DFT results

According to LAK on r²SCAN geometries, a Zn atom (bonded to 3 O; to 4 O without the defect; 2.76 Å from the defect) at an O vacancy (charge +2; the missing O was bonded to 1 Ga and 3 Zn; nearest metals Zn at 1.8 Å, Ga at 2.0 Å, Zn at 2.8 Å, Zn at 2.8 Å and In at 3.5 Å) in amorphous InGaZnO<sub>4</sub> with a low mass density of 5.24 g cm⁻³ (remark: such values missed their lab check; a learned potential made the glass; includes a lasting rearrangement of the glass) has a C_Q(⁶⁷Zn) of 58.8 MHz.